Calculated properties

At the PBEsol ΔSCF on r²SCAN+rVV10 geometries level, a surface O atom (bonded to H and 2 Al, and to Al of the adsorbate; 0.1 Å above the adsorbate-free surface's top heavy atom) beside the adsorbed product of the step (O)2AlCl* + H2O → (O)2Al(OH)* + HCl (earlier: AlCl3 monomer binds at O-H and loses Cl as HCl, then the grafted group loses Cl as HCl to another O-H) on hydroxylated α-Al₂O₃(0001) (15.3 bridging OH/nm²) (coverage 0.73 per nm²) (remark: its lab check passed, but had no case like this; the product may have lower forms) shows a core-level O 1s binding energy (from the vacuum level of the adsorbate-free surface, calibrated to one measured line) of 537.00 eV and a core-level O 1s binding-energy shift (relative to the substrate's own line) of 2.66 eV.

At the PBEsol ΔSCF on r²SCAN+rVV10 geometries level, an O atom (bonded to C and Si; one of 3 alike) of intact adsorbed Si(OEt)4 on dried amorphous SiO₂ surface with strained, exposed Si and a free OH density of 1.4 nm⁻² (coverage 0.69 per nm²) (remark: its lab check passed, but had no case like this; one small patch, and a learned potential made the glass; the surface is metastable, as it has a lower form; at best metastable, as a reacted form is lower) shows a core-level O 1s binding energy (from the vacuum level of the adsorbate-free surface, calibrated to one measured line) of 538.77 eV and a core-level O 1s binding-energy shift (relative to the substrate's own line) of 0.59 eV.